We ran optB88-vdW//rev-vdW-DF2 on the reaction NH* + O* → OH* + N* on Mo/N-terminated β-Mo2N(001) (remark: not checked against measurements) and found that its reaction energy (each species adsorbed separately) is 0.32 eV.
When the reaction TaI3* → TaI2* + I* on N-terminated ε-TaN(10-11) is calculated with RPBE//rev-vdW-DF2 (remark: this method puts whole depositions too far uphill), the reaction energy (each species adsorbed separately) is -0.24 eV.